Task: estimate the r2SCAN result for KScZr₂O₆ [Pmm2, No. 25].
Answer: formation energy from the elements -3.30 eV per atom

Q: What does r2SCAN give for In3Cu5O4 [C2] (+2% biaxial strain in the (001) plane)?
A: The average volume per atom is 16.7 Å³/atom.

Q: What does HSE06@PBE give for MgSiO₃ [C2/m, No. 12] (+1.5% [010] uniaxial strain)?
A: The computed band gap Eg is 6.15 eV.
Experiment gives unstrained MgSiO3 (enstatite, Pbca) a band gap of 8.8 eV (300 K, normal-incidence specular reflectance).

Q: What does PBEsol give for Cd₃PAs [P6̄m2, No. 187]?
A: The formation energy from the elements is 0.04 eV per atom.

Q: What does PBE give for ordered Cd₀.₂Hg₀.₂Zn₀.₆Se [Imm2, No. 44]?
A: The computed band gap Eg is 0.38 eV.

Q: What does PBE give for Ti₂NbVO₈ [Pmmm, No. 47]?
A: The lattice parameter a is 2.977 Å, the length of lattice vector b is 6.606 Å, the unit-cell edge length c is 6.648 Å, the ρ is 4.668 g cm⁻³, the mean nearest-neighbour distance is 1.979 Å and the minimum distance from Nb to its nearest neighbors is 1.999 Å.

Q: What does PBE give for a 2D sheet of SbNbSe₄ (biaxial strain ε∥ = +3%)?
A: The average DOS within approximately ±0.2 eV of the Fermi level is 0.178 states/eV per atom, the strain energy is 14.26 meV atom⁻¹ and the mean in-plane stress (σxx + σyy)/2 (negative in compression) is 1.754 N/m.

Task: estimate the HSE06@PBE result for Cs2SnI6 [Fm-3m] (+2% uniaxial strain along [111], other dimensions held).
Answer: computed Eg^dir 1.018 eV